Calculated properties

clean α-Al2O3(0001) surface, surface Al atom (bonded to 5 O; 1.5 Å below the adsorbate-free surface's top heavy atom) beside reacted BCl3 (split into BCl2 (on Al and O) and Cl (on Al)), adsorption density 0.73 nm⁻²; HSE06 ΔSCF on r2SCAN+rVV10 geometries (remark: its lab check passed, but had no case like this; other products may be lower); core-level Al 2p3/2 binding-energy shift (relative to the substrate's own line) 0.31 eV
amorphous HfO2 surface at a coverage of 6.7 OH per nm², Al atom (bonded to 3 Cl, and to O of the surface) of intact adsorbed AlCl3, adsorption density 0.84 nm⁻²; r2SCAN ΔSCF on r2SCAN+rVV10 geometries (remark: not checked against measurements; one small patch, and a learned potential made the glass; a bond of the surface opens); core-level Al 2p3/2 binding-energy shift (relative to Al bonded to 3 Cl in gaseous AlCl3) -3.12 eV; initial-state part of the Al 2p3/2 shift (relative to Al bonded to 3 Cl in gaseous AlCl3) -1.88 eV; final-state (screening) part of the Al 2p3/2 shift (relative to Al bonded to 3 Cl in gaseous AlCl3) -1.24 eV
amorphous Ta2O5 surface at a coverage of 4.7 OH per nm², Al atom (in C2H6Al; bonded to 2 C, and to 2 O of the surface) of the adsorbed product of the step O-H* + AlMe3 → O-AlMe2* + CH4, adsorption density 0.79 nm⁻²; r2SCAN ΔSCF on r2SCAN+rVV10 geometries (remark: not checked against measurements; one small patch, and a learned potential made the glass; the surface is metastable, as it has a lower form; the product may have lower forms); core-level Al 2p3/2 binding-energy shift (relative to Al bonded to 3 C in gaseous AlMe3) -2.16 eV; initial-state part of the Al 2p3/2 shift (relative to Al bonded to 3 C in gaseous AlMe3) -0.90 eV; final-state (screening) part of the Al 2p3/2 shift (relative to Al bonded to 3 C in gaseous AlMe3) -1.26 eV
bare Si(100), with buckled dimers (p(2×2)), Al atom (bonded to H and 2 C, and to 3 Si of the surface) of intact adsorbed AlHMe2, coverage 0.85 per nm²; PBEsol ΔSCF on r2SCAN+rVV10 geometries (remark: not checked against measurements; at best metastable, as a reacted form is lower; less sure, as electrons probably drifted into a level that the hole pulls down); core-level Al 2p3/2 binding-energy shift (relative to Al bonded to H and 2 C in gaseous AlHMe2) -0.36 eV
bare RuAl(110) surface, surface Al atom (bonded to 6 Ru and 3 Al, and to Ta of the adsorbate; 0.1 Å below the adsorbate-free surface's top heavy atom) beside reacted Ta(NMe2)5 (split into C8H24N4Ta (on Al and Ru), C2H5N (on Al and Ru) and H (on Ru)), adsorption density 1.00 nm⁻²; PBEsol ΔSCF on r2SCAN+rVV10 geometries (remark: its lab check passed, but had no case like this; other products may be lower); core-level Al 2p3/2 binding-energy shift (relative to the substrate's own line) 0.14 eV
bare Rh(111), Al atom (bonded to O and 2 C, and to 2 Rh of the surface) of intact adsorbed AlMe2(OiPr), coverage 1.01 per nm²; RPBE ΔSCF on r2SCAN+rVV10 geometries (remark: not checked against measurements; partly dissociated, with a bond stretched by over 18%; at best metastable, as a reacted form is lower); core-level Al 2p3/2 binding-energy shift (relative to Al bonded to O and 2 C in gaseous AlMe2(OiPr), after adding the adsorbate-free surface's work function) -1.56 eV
amorphous InGaZnO4 surface at a coverage of 6.9 OH per nm², Al atom (in C2H6Al; bonded to 2 C, and to 2 O of the surface) of reacted AlMe3 (split into C2H6Al (on O) and CH3 (on Ga)), adsorption density 0.86 nm⁻²; PBEsol ΔSCF on r2SCAN+rVV10 geometries (remark: not checked against measurements; one small patch, and a learned potential made the glass; the surface is metastable, as it has a lower form; other products may be lower); core-level Al 2p3/2 binding-energy shift (relative to Al bonded to 3 C in gaseous AlMe3) -1.65 eV
bare NiAl(110) surface, surface Al atom (bonded to 6 Ni and 4 Al, and to N of the adsorbate; level with the adsorbate-free surface's top heavy atom; one of 2 alike) beside adsorbed atomic N, adsorption density 1.08 nm⁻²; RPBE ΔSCF on r2SCAN+rVV10 geometries (remark: its lab check passed, but had no case like this; a bond of the surface opens); core-level Al 2p3/2 binding-energy shift (relative to the substrate's own line) 0.46 eV
hydroxylated α-cristobalite SiO2(101) (single silanols, 4.9 OH/nm²), Al atom (in C2H6AlO3; bonded to 2 C, and to 2 O of the surface) of the adsorbed product of the step O-AlMe2* + O3 → O-AlMe(CH2-OOOH)* (earlier: AlMe3 monomer binds at O-H and loses Me as CH4), adsorption density 0.61 nm⁻²; PBEsol ΔSCF on r2SCAN+rVV10 geometries (remark: not checked against measurements; the product may have lower forms); core-level Al 2p3/2 binding-energy shift (relative to Al bonded to 3 C in gaseous AlMe3) 0.01 eV
bare TiSi2 (001) substrate (C54 phase), Al atom (bonded to O and 2 C, and to Si and 2 Ti of the surface) of intact adsorbed AlMe2(OiPr), adsorption density 0.64 nm⁻²; RPBE ΔSCF on r2SCAN+rVV10 geometries (remark: not checked against measurements; the thin slab distorts; the surface is metastable, as it has a lower form; a bond of the surface opens); core-level Al 2p3/2 binding-energy shift (relative to Al bonded to O and 2 C in gaseous AlMe2(OiPr), after adding the adsorbate-free surface's work function) -2.00 eV
bare AlN(10-10) surface, surface Al atom (bonded to 3 N, and to C of the adsorbate; 0.1 Å above the adsorbate-free surface's top heavy atom) beside intact adsorbed GaMe3, adsorption density 1.08 nm⁻²; PBEsol ΔSCF on r2SCAN+rVV10 geometries (remark: its lab check passed, but had no case like this; partly dissociated, with a bond stretched by over 18%; at best metastable, as a reacted form is lower); core-level Al 2p3/2 binding-energy shift (relative to the substrate's own line) 0.02 eV
gaseous fluorodimethylaluminium (AlMe2F), Al atom (bonded to F and 2 C), single molecule in vacuum; r2SCAN ΔSCF on r2SCAN+rVV10 geometries (remark: its lab check passed, but lacked some of these elements); core-level Al 2p3/2 binding-energy shift (relative to Al bonded to 3 Cl in gaseous AlCl3) -2.17 eV; initial-state part of the Al 2p3/2 shift (relative to Al bonded to 3 Cl in gaseous AlCl3) -2.67 eV; final-state (screening) part of the Al 2p3/2 shift (relative to Al bonded to 3 Cl in gaseous AlCl3) 0.50 eV
gaseous chlorodimethylaluminium dimer ([AlMe2Cl]2), Al atom (bonded to 2 C and 2 Cl; one of 2 alike), single molecule in vacuum; PBEsol ΔSCF on r2SCAN+rVV10 geometries (remark: its lab check passed, but lacked some of these elements); core-level Al 2p3/2 binding-energy shift (relative to Al bonded to 3 Cl in gaseous AlCl3) -2.47 eV
gaseous trihydrido(trimethylamine)aluminium (AlH3(NMe3)), Al atom (bonded to 3 H and N), single molecule in vacuum; r2SCAN ΔSCF on r2SCAN+rVV10 geometries (remark: its lab check passed, but lacked some of these elements); core-level Al 2p3/2 binding-energy shift (relative to Al bonded to 3 Cl in gaseous AlCl3) -4.16 eV; initial-state part of the Al 2p3/2 shift (relative to Al bonded to 3 Cl in gaseous AlCl3) -4.03 eV; final-state (screening) part of the Al 2p3/2 shift (relative to Al bonded to 3 Cl in gaseous AlCl3) -0.13 eV
Ru(0001), with a quarter layer of O in hcp hollows (2×2), Al atom (in C3H9AlN; bonded to N, and to O and 2 Ru of the surface) of reacted AlH3(NMe3) (split into C3H11AlN (on O and Ru) and H (on Ru)), coverage 0.99 per nm²; r2SCAN ΔSCF on r2SCAN+rVV10 geometries (remark: not checked against measurements; other products may be lower); core-level Al 2p3/2 binding-energy shift (relative to Al bonded to 3 H and N in gaseous AlH3(NMe3), after adding the adsorbate-free surface's work function) -0.32 eV; initial-state part of the Al 2p3/2 shift (relative to Al bonded to 3 H and N in gaseous AlH3(NMe3), after adding the adsorbate-free surface's work function) 2.38 eV; final-state (screening) part of the Al 2p3/2 shift (relative to Al bonded to 3 H and N in gaseous AlH3(NMe3), after adding the adsorbate-free surface's work function) -2.70 eV
gaseous triisobutylaluminium (Al(iBu)3), Al atom (bonded to 3 C), single molecule in vacuum; r2SCAN ΔSCF on r2SCAN+rVV10 geometries (remark: its lab check passed, but lacked some of these elements); core-level Al 2p3/2 binding-energy shift (relative to Al bonded to 3 Cl in gaseous AlCl3) -3.96 eV; initial-state part of the Al 2p3/2 shift (relative to Al bonded to 3 Cl in gaseous AlCl3) -3.57 eV; final-state (screening) part of the Al 2p3/2 shift (relative to Al bonded to 3 Cl in gaseous AlCl3) -0.39 eV
clean NiSi(010) slab (Miller indices referred to the Pnma cell with b shortest), Al atom (bonded to 3 H and N, and to 2 Ni and Si of the surface) of intact adsorbed AlH3(NMe3), adsorption density 0.89 nm⁻²; r2SCAN ΔSCF on r2SCAN+rVV10 geometries (remark: not checked against measurements; the thin slab distorts; the surface is metastable, as it has a lower form; at best metastable, as a reacted form is lower); core-level Al 2p3/2 binding-energy shift (relative to Al bonded to 3 H and N in gaseous AlH3(NMe3), after adding the adsorbate-free surface's work function) 0.12 eV; initial-state part of the Al 2p3/2 shift (relative to Al bonded to 3 H and N in gaseous AlH3(NMe3), after adding the adsorbate-free surface's work function) 3.14 eV; final-state (screening) part of the Al 2p3/2 shift (relative to Al bonded to 3 H and N in gaseous AlH3(NMe3), after adding the adsorbate-free surface's work function) -3.02 eV
clean CoSi2(111) with the surface stacking sequence Si/Co/Si, Al atom (bonded to 2 C and Cl, and to Co of the surface) of intact adsorbed AlMe2Cl, adsorption density 0.91 nm⁻²; PBEsol ΔSCF on r2SCAN+rVV10 geometries (remark: not checked against measurements; at best metastable, as a reacted form is lower); core-level Al 2p3/2 binding-energy shift (relative to Al bonded to 2 C and Cl in gaseous AlMe2Cl, after adding the adsorbate-free surface's work function) -2.67 eV
bare MgO(100) surface, Al atom (bonded to 3 Cl, and to O of the surface) of intact adsorbed AlCl3, adsorption density 0.71 nm⁻²; HSE06 ΔSCF on r2SCAN+rVV10 geometries (remark: not checked against measurements); core-level Al 2p3/2 binding-energy shift (relative to Al bonded to 3 Cl in gaseous AlCl3) -3.42 eV
bare Cu(111), Al atom (bonded to 3 C, and to 3 Cu of the surface) of intact adsorbed AlMe3, coverage 1.14 per nm²; RPBE ΔSCF on r2SCAN+rVV10 geometries (remark: not checked against measurements); core-level Al 2p3/2 binding-energy shift (relative to Al bonded to 3 C in gaseous AlMe3, after adding the adsorbate-free surface's work function) -2.33 eV